vdW-DF-C09 predicts that the (10-10) surface of barium zinc oxide BaZnO2 (P3_121) (11.9 Å film) (remark: doubtful: it includes the strain energy of another functional's geometry) has a surface energy per unit area of 1.28 J m⁻².
PBEsol predicts that the (0 1 0) surface of nickel silicide NiSi (Pmmn) (11.5 Å film) has a surface energy per unit area of 1.93 J m⁻².
AM05 predicts that the (1 0 0) surface of α-cristobalite SiO2 (P4_12_12) (5.0 Å film) (remark: doubtful: it includes the strain energy of another functional's geometry) has a surface energy per unit area of 0.63 J m⁻². In experiments on SiO2 (amorphous), the mean surface energy is 0.26 J/m² (296 K, total surface energy, anhydrous, heat of solution).
PBE gives the (11-20) surface of HfZrCN (R3m) (6.5 Å film) a surface energy per unit area of 3.03 J m⁻².
PBE predicts that the (0 0 1) surface of indium iodide InI (Cmcm) (7.0 Å film) has a surface energy per unit area of 0.13 J m⁻².
PET-OMat-S (machine-learned potential) gives the (100) surface of Hf3Ge2 (P4/mbm) (14.2 Å film) a surface energy per unit area of 2.08 J m⁻².
MACE-MPA-0 (machine-learned potential) gives the (1 1 0) surface of HfZrZn2 intermetallic (P4mm) (8.7 Å film) a surface energy per unit area of 1.36 J m⁻².
PBE predicts that the (1 0 0) surface of scandium indium gallium nitride ScInGaN3 (P2_1/m) (11.1 Å film) has a surface energy per unit area of 2.29 J m⁻².
MACE-MPA-0+D3(BJ) (machine-learned potential) gives the (1 1 0) surface of full-Heusler NbFe2Al (Fm-3m) (4.2 Å film) a surface energy per unit area of 2.78 J m⁻².
PBE+D3 gives the (1 0 0) surface of Te5Se (P2) (11.6 Å film) a surface energy per unit area of 0.62 J m⁻².
PBEsol predicts that the (11-20) surface of Ag3Al4 intermetallic (R3m) (7.3 Å film) has a surface energy per unit area of 1.07 J m⁻².
MACE-MPA-0 (machine-learned potential) predicts that the (100) surface of Mn2FeSn (Ama2) (8.6 Å film) has a surface energy per unit area of 1.27 J m⁻².
PBE predicts that the (1 0 0) surface of SnBi intermetallic (I-4m2) (9.3 Å film) has a surface energy per unit area of 0.30 J m⁻².
LDA gives the (10-10) surface of InAlO3 (P63/mmc) (5.6 Å film) (remark: doubtful: it includes the strain energy of another functional's geometry) a surface energy per unit area of 1.10 J m⁻².
PBE predicts that the (1 1 0) surface of scandium yttrium nitride Sc2YN3 (I4/mmm) (6.9 Å film) (remark: doubtful: it includes the strain energy of another functional's geometry) has a surface energy per unit area of 1.02 J m⁻².
PBEsol predicts that the (1 0 0) surface of potassium lithium zinc sulfide KLiZnS2 (I-4m2) (3.9 Å film) has a surface energy per unit area of 0.39 J m⁻².
r²SCAN predicts that the (010) surface of HfTi3N4 (C2/m) (7.6 Å film) has a surface energy per unit area of 2.97 J m⁻².
LAK gives the (10-10) surface of MgTe (P63mc) (3.9 Å film) (remark: doubtful: it includes the strain energy of another functional's geometry) a surface energy per unit area of 0.31 J m⁻².
PBE gives the (001) surface of alpha-PbO2-type SnO2 (Pbcn) (10.5 Å film) (remark: doubtful: it includes the strain energy of another functional's geometry) a surface energy per unit area of 1.37 J m⁻².
PET-OMat-S (machine-learned potential) gives the (001) surface of CoPd (Fd-3m) (3.8 Å film) a surface energy per unit area of 1.71 J m⁻².
LAK gives the (0 1 0) surface of BiSbSeTe2 (Cm) (4.2 Å film) (remark: doubtful: it includes the strain energy of another functional's geometry) a surface energy per unit area of 0.11 J m⁻².
PBEsol predicts that the (1 0 0) surface of SnSi2CGe2 (Imm2) (5.6 Å film) has a surface energy per unit area of 1.16 J m⁻².
MACE-MPA-0 (machine-learned potential) gives the (0 0 1) surface of scheelite-type ZrGeO4 (5.3 Å film) a surface energy per unit area of 0.87 J m⁻².
r²SCAN predicts that the (1 1 0) surface of manganese platinum antimonide MnPtSb (F-43m) (11.0 Å film) (remark: doubtful: it includes the strain energy of another functional's geometry) has a surface energy per unit area of 1.14 J m⁻².